formula; space group; functional; remark; E_mix (ref. CuHg2AlS4 and CuHg2AlSe4, both I-42m) [meV atom⁻¹]
CuHg2AlSe2S2; Fmm2; LDA (VWN); doubtful: it includes the strain energy of another functional's geometry; 6.826
AlCuHg2SSe3; Cm, No. 8; LDA; doubtful: it includes the strain energy of another functional's geometry; 2.451